DFT results

orthorhombic Li3PS2Se2 (space group Fmm2), (110) slab, d_slab = 11.6 Å by DFT (PBE) -> avg. NN distance rNN 2.249 angstrom, film thickness t from the outermost nuclear positions 11.41 angstrom, shortest interatomic contact 2.001 angstrom
orthorhombic Cu3Zn2 (space group Immm), (001) slab, d_slab = 6.7 Å by DFT (PBE) -> avg. NN distance rNN 2.528 angstrom, film thickness t from the outermost nuclear positions 5.111 angstrom, shortest interatomic contact 2.521 angstrom
Nb2C (space group Pnma), (100) surface, 21.7 Å film by DFT (PBEsol) -> avg. NN distance rNN 2.148 angstrom, film thickness t from the outermost nuclear positions 20.29 angstrom, shortest interatomic contact 2.076 angstrom
monoclinic ScVB2 (space group P2_1/m), (010) slab, d_slab = 9.2 Å by DFT (PBEsol) -> avg. NN distance rNN 2.009 angstrom, film thickness t from the outermost nuclear positions 8.286 angstrom, shortest interatomic contact 1.686 angstrom
orthorhombic Rb2PtS2 (space group Immm), (100) slab, d_slab = 3.7 Å by DFT (PBE) -> avg. NN distance rNN 2.626 angstrom, film thickness t from the outermost nuclear positions 2.767 angstrom, shortest interatomic contact 2.196 angstrom
bcc elemental iron (space group Im-3m), (001) slab, d_slab = 7.1 Å by DFT (PBE) -> avg. NN distance rNN 2.444 angstrom, film thickness t from the outermost nuclear positions 5.693 angstrom, shortest interatomic contact 2.435 angstrom
CoSi (cobalt monosilicide), slab model of the (001) surface, approximately 9 Å thick, with Pd on the outermost Co sites by DFT (PBE) -> avg. NN distance rNN 2.333 angstrom, thickness t measured between outermost atomic centres 7.894 angstrom, distance from a substituted site to the nearest host atom in the film 2.383 angstrom
monoclinic ordered Mg0.25Zn0.75O (space group Cm), (010) slab, d_slab = 8.1 Å by DFT (PBEsol) -> avg. NN distance rNN 1.919 angstrom, film thickness t from the outermost nuclear positions 6.542 angstrom, shortest interatomic contact 1.858 angstrom
CoNiSi4 (space group C2/m), (100) surface, 12.4 Å film by DFT (PBE) -> avg. NN distance rNN 2.303 angstrom, film thickness t from the outermost nuclear positions 10.75 angstrom, shortest interatomic contact 2.274 angstrom
HfO2 (space group P42/nmc), (100) surface, 7.1 Å film by DFT (PBEsol) -> avg. NN distance rNN 1.995 angstrom, film thickness t from the outermost nuclear positions 5.611 angstrom, shortest interatomic contact 1.980 angstrom
monoclinic NbWSe4 (space group Cm), 2D sheet, 2L by PBE+D3(BJ) -> avg. NN distance rNN 2.546 angstrom, thickness t measured between outermost atomic centres 9.718 angstrom, mean interlayer distance 6.260 angstrom
TiSb2 (space group I4/mcm), (101) surface, 4.3 Å film by DFT (PBEsol) -> avg. NN distance rNN 2.770 angstrom, film thickness t from the outermost nuclear positions 3.362 angstrom, shortest interatomic contact 2.761 angstrom
tetragonal CeGa2Al2 (space group I4/mmm), (100) slab, d_slab = 4.2 Å by DFT (PBE) -> avg. NN distance rNN 2.736 angstrom, film thickness t from the outermost nuclear positions 2.433 angstrom, shortest interatomic contact 2.634 angstrom
PdAuAl4 (space group R-3m), (11-20) surface, 4.2 Å film by DFT (PBE) -> avg. NN distance rNN 2.547 angstrom, film thickness t from the outermost nuclear positions 2.186 angstrom, shortest interatomic contact 2.496 angstrom
monoclinic Pd2PtCo3O6 (space group C2/m), (100) slab, d_slab = 9.8 Å by DFT (PBEsol) -> avg. NN distance rNN 1.897 angstrom, film thickness t from the outermost nuclear positions 8.507 angstrom, shortest interatomic contact 1.840 angstrom
WMoSi4, (100) film, about 8 Å thick ({001} on the underlying tetragonal axes), with Al for the outermost Si by DFT (PBEsol) -> avg. NN distance rNN 2.591 angstrom, thickness t measured between outermost atomic centres 6.593 angstrom, distance from a substituted site to the nearest host atom in the film 2.624 angstrom
tetragonal NiAg3 (space group P4/mmm), (110) slab, d_slab = 8.0 Å by DFT (PBEsol) -> avg. NN distance rNN 2.610 angstrom, film thickness t from the outermost nuclear positions 6.146 angstrom, shortest interatomic contact 2.482 angstrom
trigonal BaSi2 (space group P-3m1), (11-20) surface, 4.1 Å film by DFT (PBE) (remark: doubtful) -> avg. NN distance rNN 2.719 angstrom, shortest interatomic contact 2.291 angstrom
trigonal Si2CGe (space group P3m1), (11-20) slab, d_slab = 6.9 Å by DFT (PBE) -> avg. NN distance rNN 2.006 angstrom, film thickness t from the outermost nuclear positions 6.849 angstrom, shortest interatomic contact 1.832 angstrom
orthorhombic PtPdSi2 (space group Pmn2_1), (100) slab, d_slab = 7.1 Å by DFT (PBEsol) -> avg. NN distance rNN 2.377 angstrom, film thickness t from the outermost nuclear positions 5.296 angstrom, shortest interatomic contact 2.343 angstrom
trigonal SnO2 (tin(IV) oxide) (space group P3_221), (0001) slab, d_slab = 8.3 Å by DFT (PBEsol) -> avg. NN distance rNN 1.957 angstrom, film thickness t from the outermost nuclear positions 6.128 angstrom, shortest interatomic contact 1.923 angstrom
monoclinic ordered ZrSe1.5S0.5 (space group Cm), 2D sheet, 2L by PBE+D3(BJ) -> avg. NN distance rNN 2.620 angstrom, thickness t measured between outermost atomic centres 9.245 angstrom, mean interlayer distance 6.003 angstrom
LaAu3, slab model of the (0001) surface, approximately 7 Å thick, with Cd on the outermost La sites by DFT (PBEsol) -> avg. NN distance rNN 2.857 angstrom, thickness t measured between outermost atomic centres 4.384 angstrom, distance from a substituted site to the nearest host atom in the film 2.827 angstrom
orthorhombic HfVN2 (space group Pmmn), (001) slab, d_slab = 15.3 Å by DFT (PBE) -> avg. NN distance rNN 2.133 angstrom, film thickness t from the outermost nuclear positions 13.98 angstrom, shortest interatomic contact 2.105 angstrom